First-principles data

Calculations on rhombohedral MnTiO₃ (space group R3c) with r2SCAN+U+rVV10 yield a net magnetization of 0.00 μ_B/atom.

Calculations on orthorhombic BiMoO₄ (space group Pnna) with r²SCAN (remark: the magnetic order is undecided) yield a net magnetization of 0.15 μ_B/atom.

Calculations on WPt (space group P4/mmm) with r²SCAN yield a net magnetization of 0.00 μ_B/atom.

Calculations on tetragonal Pt₂NiSn (space group I4/mmm) with r²SCAN (remark: the magnetic order is undecided) yield a net magnetization of 0.00 μ_B/atom.

With r²SCAN, we obtain for CaNi (space group Cmcm) a net magnetization of 0.00 μ_B/atom.

Calculations on AgIn2SbTe2 (space group Cm) with r²SCAN yield a net magnetization of 0.00 μ_B/atom.

Calculations on monoclinic Sr₈VMn₁₅Sb₁₆ (space group Cm) with r2SCAN+rVV10 yield a net magnetization of 0.05 μ_B/atom.

With LDA, we obtain for orthorhombic Zr₆O₂N (space group Pnnm) a net magnetization of 0.00 μ_B/atom.

Calculations on rhombohedral La₂BiMn₆Rh₇O₂₄ (space group R-3) with HSE yield a net magnetization of 0.00 μ_B/atom.

With r2SCAN+rVV10, we obtain for rhombohedral La₄Mg₃Sn (space group R-3m) a net magnetization of 0.00 μ_B/atom.

With r²SCAN, we obtain for triclinic Sc₁₇Ir₆ReO₃₆ (space group P1) (remark: the magnetic order is undecided) a net magnetization of 0.03 μ_B/atom.

Calculations on monoclinic Cu₂GaSe₃ (space group Cc) with HSE yield a net magnetization of 0.00 μ_B/atom.

Calculations on monoclinic Ta₄Nb₄Ru (space group C2/m) with r²SCAN yield a net magnetization of 0.00 μ_B/atom.

With r²SCAN, we obtain for monoclinic Bi₅Ir₂O₁₂ (space group C2/m) a net magnetization of 0.00 μ_B/atom.

With r2SCAN+rVV10, we obtain for monoclinic Pb₂UO₅ (space group C2/c) a net magnetization of 0.00 μ_B/atom.

With r2SCAN+rVV10, we obtain for trigonal ordered CdTe₀.₂S₀.₈ (space group P3m1) a net magnetization of 0.00 μ_B/atom.

With r²SCAN, we obtain for tetragonal VCu₂ (space group I4/mmm) a net magnetization of 0.00 μ_B/atom.

With r2SCAN+U, we obtain for BaSrNiWO6 (space group F-43m) a net magnetization of 0.00 μ_B/atom.

With r2SCAN+rVV10, we obtain for triclinic Bi₇PtSb₂₄Se₄₈ (space group P1) a net magnetization of 0.00 μ_B/atom.

With r²SCAN, we obtain for monoclinic Ba₂₄Sc₂₃AlO₆₀ (space group Pm) a net magnetization of 0.00 μ_B/atom.

Calculations on triclinic NbSbO₄ (space group P-1) with r²SCAN yield a net magnetization of 0.00 μ_B/atom.

With GGA-PBEsol, we obtain for tetragonal HfVGa (space group I4/mmm) a net magnetization of 0.00 μ_B/atom.

Calculations on orthorhombic K₂MgSiO₄ (space group Pca2₁) with HSE yield a net magnetization of 0.00 μ_B/atom.

Calculations on trigonal Sr₃Pd₂Zn₂P₄ (space group P-3m1) with r²SCAN yield a net magnetization of 0.00 μ_B/atom.